Computed values

Calculations on one CH4 molecule in SiO2 in a low-density amorphous state (most favorable site in one cell, center to nearest glass atom 3.25 Å before insertion, shortest contact after insertion 2.67 Å for H–O) with PBE0-D3(BJ) on r2SCAN+rVV10 geometries (remark: not checked against measurements; the glass is a bond-switching model) yield a solution energy (relative to the free gas, negative if bound) of -0.30 eV.

Calculations on a N-for-O substitution next to a N-for-O substitution in InGaZnO4 (indium gallium zinc oxide) (space group P2/m) (Ga and Zn ordered in rows, charge +3, spin 1/2, on the O site with 2 Ga and 2 Zn at a mean 1.99 Å and the O site with 1 Ga and 3 In at a mean 2.15 Å, about Cs symmetry, nucleus: Zn with 3 O at 1.92 to 1.94 Å, 3.22 Å from the atom with the most spin, mean of 2 alike) with PBEsol on HSE06 geometries yield a zinc-67 nuclear quadrupole coupling constant (NQCC) of 46.6 MHz and a spin-up minus spin-down electron count in the atom's Voronoi cell of 0.023 electrons.